Calculated properties

Cl3I3InNa3 (P1) by GGA-PBEsol -> elastic Debye temperature 146.4 K
Cu3TaSe3Te (R3m) by GGA-PBEsol -> elastic Debye temperature 225.8 K
Al4Cu2Ir (Cmmm) by r²SCAN -> elastic Debye temperature 502.2 K
HfO6Pb2Zr (R3m) by GGA-PBEsol -> elastic Debye temperature 349.8 K
HfMgSc (P3m1) by GGA-PBEsol -> elastic Debye temperature 284.5 K
CrMo2Pt8W (I4/mmm) by MACE-MPA-0 (machine-learned potential) -> elastic Debye temperature 300.1 K
PSc2Se (R-3m) by HSE -> elastic Debye temperature 483.1 K
As4Ga5In2P3 (R3m) by GGA-PBEsol -> elastic Debye temperature 325.8 K
MgScPt (I4mm) by HSE -> elastic Debye temperature 293.3 K
GePSc4Se2 (P2/m) by GGA-PBEsol -> elastic Debye temperature 429.9 K
CuNZr2 (R3m) by GGA-PBEsol -> elastic Debye temperature 361.3 K
AlNiSr2 (R3m) by GGA-PBEsol -> elastic Debye temperature 136.2 K